Relaxed structures from a DFT study of interstitial O near the interface of SiO2 on 4H-SiC(1-100)

They can include metastable forms and reference structures, such as a clean host or a free molecule. Learned potentials proposed many of the starting structures, and made any amorphous part.

A periodic cell (C80H4O70Si112, charge -1, net moment 1 μB), relaxed in HSE06:
266
Lattice="12.3112 0 0 0 10.0772 0 -0.1149 0.7693 25.09" pbc="T T T"
Si 7.625 5.136 0.154
Si 4.524 5.261 0.177
C 7.759 7.051 0.201
C 1.488 7.169 0.248
C 4.604 7.174 0.162
H 3.036 10.014 0.182
Si 1.478 5.279 0.328
Si 10.751 5.132 0.361
C 10.739 7.025 0.377
Si 6.094 2.678 1.143
Si 3.026 2.774 1.135
C 9.151 4.529 1.136
C 6.076 4.562 1.051
Si 3.056 7.748 1.132
Si 6.165 7.75 1.058
Si 12.295 2.638 1.172
Si 9.185 2.686 1.236
C 12.301 4.524 1.193
C 3.034 4.665 1.198
Si 9.208 7.738 1.205
Si 12.278 7.747 1.189
C 3.043 9.618 1.206
C 6.167 9.637 1.169
C 9.191 9.638 1.19
C 12.235 9.626 1.206
Si 1.499 0.183 2.048
Si 4.594 0.191 2.026
C 1.528 2.076 2.043
C 4.55 2.09 2.014
Si 7.664 0.177 2.093
Si 10.721 0.174 2.101
C 7.631 2.074 2.074
C 10.742 2.069 2.083
Si 6.11 5.206 2.871
Si 9.177 5.202 2.916
C 3.052 7.13 2.924
C 6.146 7.106 2.86
Si 3.044 5.243 2.955
Si 12.281 5.192 2.957
C 9.206 7.098 2.958
C 12.284 7.093 2.951
Si 1.512 2.7 3.821
Si 4.569 2.703 3.8
Si 7.649 2.699 3.83
Si 10.74 2.697 3.839
C 4.586 4.594 3.809
C 7.641 4.586 3.804
C 10.724 4.584 3.823
Si 1.511 7.74 3.826
Si 4.602 7.744 3.784
Si 7.661 7.727 3.813
Si 10.745 7.724 3.839
C 1.499 9.628 3.826
C 4.594 9.633 3.808
C 1.511 4.59 3.851
C 7.666 9.616 3.85
C 10.734 9.613 3.858
Si 3.046 0.179 4.698
Si 6.122 0.182 4.707
Si 9.201 0.176 4.733
Si 12.278 0.179 4.722
C 3.043 2.075 4.703
C 6.11 2.075 4.693
C 9.197 2.074 4.719
C 12.28 2.077 4.713
Si 1.502 5.223 5.621
Si 4.586 5.224 5.585
Si 7.654 5.223 5.586
Si 10.731 5.222 5.599
C 1.508 7.117 5.61
C 4.594 7.12 5.572
C 7.663 7.114 5.591
C 10.743 7.112 5.612
Si 3.039 2.704 6.472
Si 6.119 2.703 6.458
Si 9.204 2.705 6.491
Si 12.272 2.706 6.484
C 3.049 4.595 6.499
C 6.116 4.591 6.467
C 9.198 4.594 6.485
C 12.263 4.595 6.5
Si 3.054 7.74 6.481
Si 6.128 7.744 6.47
Si 9.203 7.742 6.489
Si 12.276 7.741 6.502
C 3.043 9.63 6.476
C 6.126 9.632 6.477
C 9.209 9.631 6.501
C 12.277 9.629 6.495
C 4.584 2.079 7.327
C 1.493 2.081 7.356
C 7.658 2.082 7.351
C 10.745 2.089 7.393
Si 1.504 10.263 7.37
Si 4.584 10.261 7.35
Si 7.666 10.265 7.365
Si 10.747 10.267 7.391
Si 6.116 5.228 8.236
C 6.137 7.12 8.238
Si 3.048 5.225 8.286
Si 9.201 5.231 8.266
Si 12.254 5.228 8.283
C 3.056 7.12 8.266
C 9.205 7.124 8.263
C 12.268 7.121 8.285
Si 1.482 2.702 9.125
Si 4.588 2.71 9.08
Si 7.656 2.715 9.119
C 7.648 4.602 9.102
Si 1.508 7.746 9.15
Si 4.615 7.736 9.137
Si 7.668 7.753 9.143
C 1.499 9.633 9.146
C 4.59 9.621 9.113
C 7.674 9.64 9.133
Si 10.748 2.718 9.182
C 1.481 4.593 9.15
C 4.604 4.599 9.17
C 10.721 4.61 9.212
Si 10.725 7.753 9.18
C 10.754 9.643 9.166
C 3.047 2.052 9.908
C 6.104 2.082 9.957
C 9.19 2.088 10.009
Si 3.056 10.233 10.003
Si 6.122 10.275 9.982
Si 9.212 10.282 10.03
C -0.018 2.104 10.102
Si -0.023 10.275 10.075
Si 1.47 5.241 10.923
Si 7.636 5.244 10.855
C 1.511 7.132 10.924
C 4.657 7.121 10.917
C 7.672 7.144 10.92
Si 4.643 5.228 10.988
Si 10.709 5.264 11.023
C 10.704 7.158 10.984
Si 3.031 2.707 11.609
Si 6.063 2.696 11.716
C 3.024 4.595 11.736
C 6.132 9.688 11.74
Si 9.202 2.699 11.781
C 9.11 4.576 11.784
Si 3.103 7.704 11.764
Si -0.037 7.767 11.804
Si 6.167 7.814 11.812
C 3.071 9.577 11.783
C 9.218 9.708 11.81
Si -0.017 2.764 11.922
C 6.202 4.568 11.881
C 12.253 4.659 11.939
Si 9.164 7.833 11.857
C -0.015 9.633 11.861
C 4.51 2.102 12.585
C 7.6 2.135 12.622
Si 4.59 10.29 12.639
Si 7.645 10.346 12.641
C 1.611 2.059 12.651
C 10.728 2.099 12.691
Si 1.567 10.228 12.688
Si 10.764 10.306 12.753
O 8.703 4.939 13.142
O 3.271 6.931 13.21
O 12.226 7.109 13.3
Si 2.976 5.344 13.443
O 6.368 7.502 13.431
O 8.951 7.579 13.477
Si 7.171 4.456 13.577
H 10.66 2.469 13.723
Si 0.056 5.519 13.651
O 2.122 2.539 13.926
O 7.319 2.829 13.868
H 4.633 9.833 14.04
Si 3.763 2.796 14.125
O 7.595 9.74 14.144
O 1.554 5.258 14.185
O 1.737 9.719 14.213
O 4.004 4.421 14.298
Si 7.634 8.113 14.306
O 10.861 9.849 14.306
O 11.379 5.138 14.86
O 6.748 5.095 14.965
O 4.199 2.12 15.492
O 2.795 7.738 15.723
Si 1.759 8.991 15.662
Si 11.192 9.438 15.844
O 7.595 7.862 15.881
O 0.227 8.518 15.923
O 11.046 3.101 16.441
Si 11.287 4.707 16.439
O 5.068 6.39 16.44
Si 6.187 5.194 16.502
O 9.893 8.79 16.477
O 11.583 0.634 16.725
Si 3.993 7.512 16.814
O 2.286 10.073 16.757
Si 4.225 2.863 16.939
O 5.523 3.789 16.985
O 2.982 3.882 17.133
O 4.627 9.013 17.072
O 0.441 4.936 17.168
O 10.072 5.404 17.179
Si 8.476 8.411 17.174
Si 11.73 2.035 17.439
O 7.373 5.425 17.5
O 0.97 2.428 17.668
Si 3.604 10.135 17.714
Si 1.535 3.933 17.84
O 4.18 1.562 17.915
O 7.738 9.69 17.917
O 3.236 7.101 18.191
O 8.702 7.272 18.242
Si 8.832 5.561 18.291
O 11.101 2.063 18.91
O 8.681 3.867 18.887
O 3.23 9.572 19.19
O 1.788 4.293 19.396
Si 3.313 7.985 19.546
Si 7.963 10.101 19.496
O 9.549 9.727 19.62
O 7.761 1.605 19.922
O 9.37 5.71 19.855
O 4.753 7.663 20.186
Si 8.485 3.087 20.272
O 2.034 7.611 20.43
O 11.661 8.113 20.368
O 6.976 9.154 20.426
Si 11.258 2.101 20.513
Si 10.633 9.329 20.735
Si 1.171 4.294 20.886
O 0.156 3.046 21.032
O 11.522 10.659 21.032
O 9.858 2.666 21.056
O 0.402 5.708 21.097
Si 0.585 7.315 21.069
Si 6.074 7.953 21.065
O 6.884 6.574 21.285
O 7.791 4.08 21.427
O 2.402 4.094 21.968
O 9.654 8.95 21.961
Si 7.838 5.556 22.12
O 9.221 6.396 22.453
O 5.471 8.303 22.527
O 0.629 7.877 22.578
Si 9.351 7.876 23.088
O 2.932 8.961 23.138
Si 2.724 4.482 23.5
Si 1.399 8.775 23.647
Si 4.475 8.904 23.611
O 7.322 5.396 23.702
O 0.763 10.287 23.705
O 4.974 10.465 23.747
O 4.071 5.397 23.766
O 7.645 0.898 23.879
O 10.493 0.86 23.913
O 1.447 5.397 23.929
O 7.989 8.263 23.938
H 10.711 5.477 24.047
O 10.631 8.114 24.069
Si 11.98 1.024 24.577
Si 6.169 1.099 24.562
Si 9.068 1.196 24.612
O 2.85 3.246 24.586
O -0.093 2.64 24.788
O 5.944 2.703 24.763
O 9.084 2.813 24.832

A periodic cell (C80H4O70Si112, charge -2), relaxed in HSE06:
266
Lattice="12.3112 0 0 0 10.0772 0 -0.1149 0.7693 25.09" pbc="T T T"
Si 7.623 5.111 0.196
Si 4.556 5.242 0.193
C 4.621 7.159 0.168
H 3.049 10.007 0.194
Si 1.482 5.27 0.346
C 7.753 7.048 0.268
C 1.499 7.16 0.26
Si 10.724 5.118 0.389
C 10.729 7.012 0.372
C 6.058 4.559 1.134
Si 3.073 7.738 1.134
Si 6.174 7.737 1.085
Si 12.297 2.634 1.186
Si 6.099 2.688 1.154
Si 3.032 2.77 1.155
C 9.167 4.528 1.22
C 12.3 4.52 1.206
C 3.038 4.66 1.214
Si 9.208 7.733 1.223
Si 12.274 7.737 1.179
C 3.052 9.609 1.217
C 6.168 9.628 1.191
C 9.202 9.635 1.214
C 12.243 9.618 1.218
Si 9.19 2.695 1.255
Si 4.601 0.189 2.037
C 4.553 2.084 2.036
Si 1.506 0.176 2.054
Si 7.669 0.175 2.103
Si 10.728 0.172 2.113
C 1.532 2.07 2.059
C 7.635 2.069 2.089
C 10.753 2.064 2.105
Si 6.104 5.201 2.905
C 3.059 7.126 2.935
C 6.145 7.103 2.894
Si 3.05 5.238 2.968
Si 9.187 5.198 2.953
Si 12.281 5.187 2.968
C 9.212 7.097 2.986
C 12.284 7.089 2.953
Si 1.515 2.698 3.832
Si 4.572 2.702 3.813
Si 7.652 2.7 3.839
C 4.579 4.591 3.847
C 7.643 4.586 3.84
Si 1.514 7.736 3.826
Si 4.606 7.742 3.798
Si 7.665 7.725 3.827
Si 10.75 7.722 3.849
C 1.504 9.624 3.837
C 4.596 9.631 3.823
Si 10.747 2.697 3.853
C 1.513 4.588 3.866
C 10.736 4.583 3.859
C 7.671 9.615 3.866
C 10.742 9.611 3.874
Si 3.051 0.178 4.705
Si 6.126 0.182 4.713
Si 9.206 0.177 4.739
Si 12.285 0.178 4.729
C 3.045 2.073 4.72
C 6.113 2.075 4.708
C 9.202 2.074 4.733
C 12.287 2.075 4.731
Si 1.506 5.223 5.631
Si 4.584 5.224 5.605
Si 7.657 5.222 5.604
Si 10.741 5.222 5.618
C 1.511 7.117 5.617
C 4.595 7.12 5.591
C 7.668 7.115 5.61
C 10.75 7.113 5.628
Si 3.042 2.705 6.482
Si 6.123 2.705 6.466
Si 9.209 2.707 6.499
Si 12.278 2.707 6.494
C 3.049 4.596 6.52
C 6.118 4.592 6.488
C 9.204 4.596 6.505
C 12.271 4.596 6.522
Si -0.029 7.741 6.509
Si 3.057 7.741 6.488
Si 6.132 7.745 6.479
Si 9.209 7.743 6.496
C -0.027 9.63 6.505
C 3.047 9.63 6.486
C 6.13 9.632 6.487
C 9.214 9.632 6.511
C 4.588 2.08 7.338
C 1.498 2.081 7.371
C 7.662 2.084 7.361
C 10.751 2.091 7.404
Si 1.51 10.264 7.375
Si 4.588 10.263 7.354
Si 7.67 10.268 7.368
Si 10.753 10.269 7.393
Si 6.12 5.23 8.247
C 6.141 7.122 8.248
Si 3.05 5.227 8.299
Si 9.207 5.234 8.278
Si 12.261 5.23 8.296
C -0.036 7.123 8.295
C 3.058 7.121 8.276
C 9.212 7.127 8.273
Si 1.488 2.705 9.134
Si 4.593 2.713 9.087
Si 7.661 2.718 9.124
C 7.652 4.605 9.115
Si 4.619 7.739 9.14
Si 7.673 7.757 9.143
C 4.595 9.624 9.118
C 7.678 9.643 9.136
Si 10.753 2.722 9.188
C 1.486 4.595 9.168
C 4.608 4.601 9.184
C 10.727 4.613 9.226
Si 1.513 7.749 9.157
Si 10.733 7.756 9.183
C 1.507 9.636 9.15
C 10.76 9.646 9.168
C 3.053 2.056 9.919
C 6.109 2.086 9.966
C 9.194 2.092 10.015
Si 3.062 10.236 10.005
Si 6.127 10.279 9.983
Si 9.217 10.287 10.025
C -0.013 2.108 10.11
Si -0.015 10.279 10.07
Si 1.475 5.245 10.936
Si 7.64 5.248 10.864
C 1.517 7.134 10.933
C 4.66 7.124 10.92
C 7.677 7.148 10.918
Si 4.648 5.231 10.996
Si 10.715 5.267 11.034
C 10.712 7.161 10.986
Si 3.038 2.71 11.618
Si 6.068 2.701 11.723
C 3.03 4.598 11.747
C 6.136 9.693 11.739
Si 9.206 2.704 11.785
C 9.115 4.582 11.795
Si 3.11 7.708 11.768
Si -0.031 7.771 11.806
Si 6.17 7.819 11.803
Si 9.171 7.838 11.846
C -0.005 9.636 11.849
C 3.079 9.581 11.784
C 9.223 9.712 11.801
Si -0.012 2.768 11.928
C 6.207 4.573 11.893
C -0.054 4.664 11.955
C 4.516 2.106 12.596
C 7.606 2.139 12.626
Si 4.596 10.294 12.641
Si 7.652 10.351 12.633
C 1.616 2.062 12.658
C 10.732 2.101 12.691
Si 1.572 10.231 12.682
Si 10.774 10.309 12.73
O 8.71 4.934 13.156
O 3.282 6.935 13.213
O 12.232 7.116 13.304
O 6.368 7.499 13.417
Si 2.985 5.349 13.451
O 8.956 7.577 13.46
Si 7.175 4.457 13.592
H 10.664 2.458 13.728
Si 0.062 5.529 13.668
O 2.127 2.537 13.935
O 7.322 2.828 13.875
H 4.64 9.832 14.042
Si 3.767 2.799 14.138
O 7.602 9.738 14.132
O 1.563 5.266 14.192
O 1.741 9.705 14.199
O 4.008 4.424 14.309
Si 7.637 8.11 14.282
O 10.893 9.83 14.266
O 11.399 5.162 14.892
O 6.755 5.097 14.98
O 4.2 2.126 15.506
Si 1.772 8.983 15.649
O 2.813 7.735 15.712
O 7.594 7.845 15.843
Si 11.22 9.444 15.807
O 0.241 8.504 15.912
O 9.895 8.842 16.417
O 11.089 3.131 16.469
Si 11.345 4.732 16.479
Si 6.205 5.194 16.526
O 5.06 6.369 16.469
O 11.65 0.664 16.628
O 2.303 10.082 16.721
Si 3.986 7.496 16.831
Si 4.259 2.855 16.961
O 5.567 3.767 16.987
Si 8.493 8.409 17.116
O 4.622 8.993 17.104
O 3.042 3.895 17.192
O 0.516 4.951 17.168
O 10.188 5.459 17.273
Si 11.786 2.027 17.416
O 7.379 5.452 17.526
O 1.023 2.435 17.644
Si 3.595 10.128 17.715
O 7.738 9.68 17.838
O 4.201 1.543 17.921
Si 1.579 3.936 17.866
O 8.759 7.27 18.142
O 3.181 7.096 18.182
Si 8.864 5.546 18.308
O 8.789 3.809 18.662
O 11.184 1.946 18.888
O 3.145 9.577 19.17
O 1.777 4.274 19.432
Si 7.92 10.1 19.416
Si 3.227 7.99 19.537
O 9.488 9.694 19.631
O 7.732 1.613 19.748
O 9.178 5.843 19.917
Si 8.489 3.071 20.052
O 4.657 7.694 20.189
O 6.86 9.236 20.332
O 1.931 7.611 20.389
O 11.564 8.077 20.448
Si 11.24 2.053 20.496
Si 10.534 9.303 20.788
O 9.822 2.65 20.922
Si 1.141 4.266 20.918
O 0.128 3.011 21.035
O 6.912 6.656 21.027
Si 6.034 7.987 20.988
O 7.756 4.117 21.108
O 0.364 5.679 21.124
Si 0.519 7.294 21.1
O 11.448 10.625 21.073
Si 8.221 5.699 21.203
O 2.371 4.068 21.998
O 9.533 8.963 22.005
O 9.183 6.4 22.348
O 5.487 8.278 22.489
O 0.639 7.856 22.603
Si 9.253 7.82 23.094
O 2.954 8.937 23.142
Si 2.722 4.47 23.525
Si 4.51 8.869 23.601
Si 1.422 8.761 23.658
O 0.778 10.272 23.718
O 5.004 10.431 23.75
O 4.063 5.382 23.789
O 7.364 5.352 23.846
O 10.505 0.838 23.931
O 7.656 0.9 23.908
O 1.441 5.383 23.95
O 7.944 8.241 23.993
H 10.647 5.445 24.078
O 10.568 8.046 24.053
Si 11.991 1.013 24.589
Si 6.175 1.089 24.581
Si 9.082 1.191 24.635
O 2.845 3.231 24.609
O -0.082 2.629 24.803
O 5.919 2.683 24.793
O 9.124 2.802 24.864
